Simulation summary

Calculations on monoclinic ZrO2, space group P21/c, with Mg on 3.12% and Mo on 3.12% of cation sites (σ = 0, single SQS configuration, Zr30MgMoO64) with DFT-LDA (remark: not checked against measurements) yield an energy relative to the polar Pca21 phase of -37.7 meV per formula unit.
With DFT-LDA, we obtain for calcium and tungsten co-doped ZrO2, antipolar orthorhombic phase (Pbca), at 6.25% and 6.25% of cation sites, respectively (σ = 0, single SQS configuration, Zr28Ca2W2O64) (remark: not checked against measurements) an energy relative to the polar Pca21 phase of -12.5 meV per formula unit.
Calculations on monoclinic (P21/c) ZrO2 with Zn on 6.25% of the cation sites and Mo on 6.25% of the cation sites (stress-free, one quasi-random Zr28Zn2Mo2O64 cell) with DFT (PBEsol) (remark: not checked against measurements) yield an energy relative to the polar Pca21 phase of -44.5 meV per formula unit.
Calculations on (Ba,Ta)-codoped Hf0.5Zr0.5O2 in the non-polar Pbcn phase, with Ba on 3.12% and Ta on 6.25% of cation sites (σ = 0, single SQS configuration, Zr15Hf14Ta2BaO64) with r2SCAN+rVV10 (remark: not checked against measurements) yield an energy relative to the polar Pca21 phase of 68.1 meV per formula unit.